{"compound": "Ta substituting for Ir at the Σ5 (310)[001] symmetric tilt grain boundary in CsCl-type IrAl", "system": "one solute atom per 0.85 nm²", "method": "GGA-PBEsol", "remark": "not checked against measurements", "segregation energy from a substitutional site in bulk IrAl (negative if bound) (most stable site) [eV]": -1.96}
{"compound": "Mn replacing Al at the coincidence heterointerface of IrAl(110) and the Ta-terminated (0001) face of WC-prototype TaN", "system": "substituting on the most compressed Al site, one solute atom per 1.14 nm², matched at 9:16 surface cells, rotated by 5.9°, TaN strained by -0.4% and -4.2%", "method": "r²SCAN", "remark": "not checked against measurements; an idealized interface, with no sites tried inside the TaN", "segregation energy from a substitutional site in bulk IrAl (negative if bound) [eV]": 0.33}